Computed values

MACE-MPA-0 (machine-learned potential) run on TiNiIn [P-62m] finished: mean atomic volume = 16 Å3/atom
PBEsol run on Bi1 F6 Hg1 Li1 [#143] finished: conduction-band effective mass = 1.80 m₀
MACE-MPA-0 (machine-learned potential) run on ZrTe [I41md] (remark: without LO-TO splitting) finished: highest Γ-point phonon frequency = 187 cm^-1
PBEsol+D3 run on O2 Rb2 Sr1 [#164] (remark: doubtful: it relaxed to a cell whose proportions differ from the given one's by over 8%) finished: bulk elastic modulus = 25 GPa
PBEsol run on F6 Sr1 Th1 [#148] finished: conduction-band effective mass = 0.66 m₀
r2SCAN run on Ba3 O2 P2 Se6 [#164], ε_biax = +0.75% in the (0001) plane finished: a-axis length = 7.330 Å, c = 7.954 Å, ρ_calc = 4.395 g/cm^3, nearest-neighbor distance averaged over all atoms = 2.138 Å, minimum first-shell distance around O = 1.514 Å, longest center-to-vertex distance in the O coordination polyhedron = 1.514 Å
r2SCAN run on ordered In₀.₂Al₀.₈As₀.₂Sb₀.₈ [#160], uniaxial ε_[112̄0] = +1.5%, ε_⊥ = 0 finished: lowest ω_opt(Γ) (< 0 if imaginary) = 32.52 cm^-1
PBEsol run on Cs1 F6 Hg1 Y1 [#149], uniaxial strain ∥ [0001]: +2% finished: mean atomic volume = 22 Å3/atom
rVV10 run on Nb5 Ru1 [#123] finished: electronic DOS in a window of about ±0.2 eV centered on the Fermi energy = 0.839 states/eV per atom
SCAN run on As1 B3 N2 [#156], lattice fixed to that of B₃N₂P finished: electronic DOS in a window of about ±0.2 eV centered on the Fermi energy = 0.076 states/eV per atom
HSE06 run on ordered AlP₀.₅As₀.₂₅Sb₀.₂₅ [#156] finished: calculated bandgap = 1.1 eV
r2SCAN run on ordered Ge₀.₇₅Si₀.₂₅O₂ [#47] finished: lowest ω_opt(Γ) (< 0 if imaginary) = 148.6 cm^-1, average κ_L at 300 K = 37.63 W/mK, Tr(κ_L)/3 at 300 K with zero isotopic mass variance = 39.41 W/mK